Computed values

aqueous conversion of [Au(C2H5NO2)(OH)(H2O)2]²⁺ (square planar, singlet, ligand bound by 1 amine N, protonated at carboxyl O) to [Au(C2H4NO2)(H2O)2]²⁺ (square planar, singlet, ligand bound by 1 amine N and 1 carboxyl O), balanced by liquid water; ligand, in any protonation state: glycinate by PBE0-D3(BJ)/SMD//B3LYP-D4 with no outer waters (remark: not checked against measurements) -> standard Gibbs energy difference (products − reactants) at 25 °C -13.4 kJ mol⁻¹
conversion of singlet octahedral [TiCl$_{5}$(H$_{2}$O)]⁻ to singlet trigonal bipyramidal [TiCl$_{5}$]⁻ in aqueous solution, any H2O consumed or released counted as liquid water by r2SCAN-D4/SMD//B3LYP-D4 with no outer waters (remark: not checked against measurements) -> standard Gibbs energy difference (products − reactants) at 25 °C 15.1 kJ mol⁻¹
aqueous conversion of [WO2(C6H5O)(OH)(H2O)2] (distorted octahedral, singlet, ligand bound by 1 phenolic O) to [WO2(C6H5O)(OH)(H2O)] (trigonal bipyramidal, singlet, ligand bound by 1 phenolic O), balanced by liquid water; ligand, in any protonation state: phenolate by r2SCAN-D4/SMD//B3LYP-D4 with no outer waters (remark: not checked against measurements) -> standard Gibbs energy difference (products − reactants) at 25 °C 7.2 kJ mol⁻¹
the aqueous conversion of [GaF5]²⁻ (trigonal bipyramidal, singlet) to [GaF5(H2O)]²⁻ (octahedral, singlet), balanced by liquid water by LC-ωPBE-D3(BJ)/SMD//B3LYP-D4 with no outer waters (remark: not checked against measurements) -> standard Gibbs energy difference (products − reactants) at 25 °C 17.6 kJ mol⁻¹
aqueous conversion of [Co(C2H8N2)2(H2O)2]²⁺ (octahedral, quartet, ligand bound by 4 amine N) to [Co(C2H8N2)2(H2O)2]²⁺ (octahedral, doublet, ligand bound by 4 amine N), ligand, in any protonation state: ethylenediamine by r2SCAN-D4/SMD//B3LYP-D4 with no outer waters (remark: not checked against measurements) -> standard Gibbs energy difference (products − reactants) at 25 °C -8.8 kJ mol⁻¹
aqueous conversion of [SnF(H2O)5]³⁺ (octahedral, singlet) to [SnF(H2O)6]³⁺ (capped trigonal prismatic, singlet), any H2O consumed or released counted as liquid water by LC-ωPBE-D3(BJ)/SMD//B3LYP-D4 with no outer waters (remark: not checked against measurements) -> standard Gibbs energy difference (products − reactants) at 25 °C 16.3 kJ mol⁻¹
aqueous conversion of [VF5(H2O)]²⁻ (octahedral, triplet) to [VF5]²⁻ (trigonal bipyramidal, triplet), any H2O consumed or released counted as liquid water by LC-ωPBE-D3(BJ)/SMD//B3LYP-D4 with no outer waters (remark: not checked against measurements) -> standard Gibbs energy difference (products − reactants) at 25 °C 7.2 kJ mol⁻¹
aqueous conversion of [InCl2(H2O)4]⁺ (octahedral, singlet) to [InCl2(H2O)5]⁺ (pentagonal bipyramidal, singlet), any H2O consumed or released counted as liquid water by r2SCAN-D4/SMD//B3LYP-D4 with no outer waters (remark: not checked against measurements) -> standard Gibbs energy difference (products − reactants) at 25 °C 19.5 kJ mol⁻¹
aqueous conversion of [Ti(NH3)(H2O)5]³⁺ (octahedral, doublet) to [Ti(NH3)(H2O)6]³⁺ (pentagonal bipyramidal, doublet), any H2O consumed or released counted as liquid water by PBE0-D3(BJ)/SMD//B3LYP-D4 with no outer waters (remark: not checked against measurements) -> standard Gibbs energy difference (products − reactants) at 25 °C 29.2 kJ mol⁻¹
the aqueous conversion of [Hf(C3H2O4)(OH)2(H2O)4] (dodecahedral, singlet, ligand bound by 2 carboxyl O) to [Hf(C3H2O4)(OH)2(H2O)3] (pentagonal bipyramidal, singlet, ligand bound by 2 carboxyl O), balanced by liquid water; ligand, in any protonation state: malonate by ωB97M-V/SMD//B3LYP-D4 with 12 explicit outer waters and a learned potential's vibrations (remark: not checked against measurements; unsure by about 10 kJ/mol) -> standard Gibbs energy difference (products − reactants) at 25 °C 6.0 kJ mol⁻¹
aqueous conversion of [AsO2(HO2)2(OH)]²⁻ (trigonal bipyramidal, singlet, ligand bound by 2 O, protonated at O ×2) to [AsO(HO2)2(OH)3]²⁻ (octahedral, singlet, ligand bound by 2 O, protonated at O ×2), balanced by liquid water; ligand, in any protonation state: peroxide by r2SCAN-D4/SMD//B3LYP-D4 with no outer waters (remark: not checked against measurements) -> standard Gibbs energy difference (products − reactants) at 25 °C 16.5 kJ mol⁻¹
aqueous conversion of [Ti(C4H5O4)(OH)3(H2O)] (distorted octahedral, singlet, ligand bound by 2 carboxyl O, protonated at carboxyl O) to [Ti(C4H4O4)(OH)2(H2O)] (trigonal bipyramidal, singlet, ligand bound by 2 carboxyl O), balanced by liquid water; ligand, in any protonation state: succinate by LC-ωPBE-D3(BJ)/SMD//B3LYP-D4 with no outer waters (remark: not checked against measurements) -> standard Gibbs energy difference (products − reactants) at 25 °C 9.8 kJ mol⁻¹